crystal  symmetry  system  theory  remark  result
alpha-ZrSi(110) surface  Pnma  t_film = 6.6 Å  SG4  -  density of states within about 0.2 eV of the Fermi energy 0.474 states/eV per atom
Co2ZrP2  I4/mmm  -  r2SCAN meta-GGA  -  density of states within about 0.2 eV of the Fermi energy 0.324 states/eV per atom; DOS spin polarization near EF -10.57 %; highest spin moment of any atom 0.652 μ_B
Sn2Mg5(110) surface  Ibam  t_film = 13.1 Å  r2SCAN meta-GGA  -  density of states within about 0.2 eV of the Fermi energy 0.307 states/eV per atom
PtZnCaGe2(100) surface  I-4m2  t_film = 4.2 Å  HSE06 hybrid DFT  doubtful  density of states within about 0.2 eV of the Fermi energy 0.274 states/eV per atom
Pt2Au2Cu3  P-1  -  r2SCAN+SOC  -  density of states within about 0.2 eV of the Fermi energy 0.391 states/eV per atom
Ir2Si(110) surface  Fm-3m  t_film = 11.9 Å  r2SCAN+SOC  doubtful  density of states within about 0.2 eV of the Fermi energy 0.770 states/eV per atom
In4Bi  C2/m  (010) surface, 7.0 Å film  r2SCAN meta-GGA  -  density of states within about 0.2 eV of the Fermi energy 0.425 states/eV per atom
SnCuPd4  C2/m  -  HSE06 hybrid DFT  -  density of states within about 0.2 eV of the Fermi energy 0.304 states/eV per atom
NbTaHf(100) surface  I4mm  t_film = 6.7 Å  DFT (PBEsol)  -  density of states within about 0.2 eV of the Fermi energy 1.339 states/eV per atom
YScIr  Pnma  (010) surface, 12.7 Å film  r2SCAN meta-GGA  -  density of states within about 0.2 eV of the Fermi energy 0.840 states/eV per atom
Sn4AgPd2  R-3m  -  HSE06 hybrid DFT  doubtful  density of states within about 0.2 eV of the Fermi energy 0.321 states/eV per atom
Ni3La3Ge2  -  thin (001)-oriented layer, roughly 8 angstroms thick, using the ordered phase's crystallographic axes, outermost lanthanum atoms replaced by scandium  HSE06 hybrid DFT  -  density of states within about 0.2 eV of the Fermi energy 0.794 states/eV per atom
Mo4C3  R3m  (11-20) surface, 7.5 Å film  DFT-LDA  -  density of states within about 0.2 eV of the Fermi energy 0.587 states/eV per atom
Ni2RhSc4(0001) surface  R-3m  t_film = 7.2 Å  TASK  -  density of states within about 0.2 eV of the Fermi energy 0.550 states/eV per atom
Al2NiY  Cmmm  -  r2SCAN meta-GGA  -  density of states within about 0.2 eV of the Fermi energy 0.572 states/eV per atom
OsLaGe3  I4mm  -  r2SCAN+D3(BJ)  -  density of states within about 0.2 eV of the Fermi energy 0.366 states/eV per atom